Computed values

Gd-substituted wurtzite AlN (8.33% cation-site substitution), (0001) film, -1% biaxial strain, one Al44Gd4N48 SQS
functional: r2SCAN
remark: not checked against measurements
a-axis lattice parameter: 3.141 angstrom
cell parameter c: 5.076 angstrom

nonpolar layered hexagonal AlN in which the layers are held flat and indium substitutes for 25% of the cations by filling neighboring basal layers in sequence, fully relaxed Al36In12N48 supercell
functional: LDA
remark: not checked against measurements
a-axis lattice parameter: 3.417 angstrom
cell parameter c: 4.354 angstrom